Computed values

[DFT-r2SCAN] ScMg4Rh6P6 in Im-3m: density = 6.09 g/cm³, energy above competing phases = 60 meV/atom, cohesive energy = 4.63 eV/atom, states at Fermi level = 0.33 per eV per atom
[DFT-r2SCAN] As8O11 in P1: density = 4.05 g/cm³, energy above competing phases = 55 meV/atom, cohesive energy = 4.02 eV/atom
[DFT-r2SCAN] SrCa2MgSn2 in Pmm2: density = 3.75 g/cm³, energy above competing phases = 53 meV/atom, cohesive energy = 3.04 eV/atom
[r2SCAN+rVV10] RbCd4As3 in R-3m: density = 5.90 g/cm³, cohesive energy = 2.25 eV/atom, states at Fermi level = 0.01 per eV per atom
[DFT-r2SCAN] RhIrAl2 in P4/mmm: density = 10.89 g/cm³, energy above competing phases = 0 meV/atom, states at Fermi level = 0.30 per eV per atom
[DFT-r2SCAN] MoPtAl in F-43m: density = 9.92 g/cm³, energy above competing phases = 488 meV/atom, cohesive energy = 5.22 eV/atom, states at Fermi level = 0.59 per eV per atom
[DFT-r2SCAN] RbAgO in I4/mmm: density = 4.75 g/cm³, energy above competing phases = -71 meV/atom, cohesive energy = 3.01 eV/atom
[DFT-r2SCAN] CdZnSi2O6 in C2/c: density = 4.88 g/cm³
[DFT-r2SCAN] LiYbGa4 in P-6m2: density = 6.93 g/cm³, cohesive energy = 3.02 eV/atom, states at Fermi level = 0.615 per eV per atom
[r2SCAN+rVV10] BaSrBi in I4/mmm: density = 5.72 g/cm³, energy above competing phases = -14 meV/atom, cohesive energy = 3.26 eV/atom, states at Fermi level = 0.21 per eV per atom
[DFT-r2SCAN] AuInS2 in R-3m: density = 6.53 g/cm³
[DFT-r2SCAN] TaFe2 in Fd-3m: density = 12.07 g/cm³, energy above competing phases = -6 meV/atom, cohesive energy = 5.84 eV/atom, states at Fermi level = 1.00 per eV per atom
[DFT-r2SCAN] LaSiP3 in P21/c: density = 3.90 g/cm³, energy above competing phases = 5 meV/atom, cohesive energy = 4.62 eV/atom
[DFT-r2SCAN] yellow thallium(I) iodide: density = 6.84 g/cm³, energy above competing phases = -161 meV/atom, cohesive energy = 2.42 eV/atom [experiment: density = 7.09 g/cm³ (288 to 298 K), cohesive energy = 2.1 eV per atom]
[DFT-r2SCAN] LiLaI2 in P-6m2: density = 5.51 g/cm³, energy above competing phases = 43 meV/atom, cohesive energy = 3.29 eV/atom, states at Fermi level = 0.23 per eV per atom
[DFT-r2SCAN] LiMg2Ga3 in Cmmm: density = 4.23 g/cm³, energy above competing phases = 43 meV/atom, cohesive energy = 2.45 eV/atom, states at Fermi level = 0.29 per eV per atom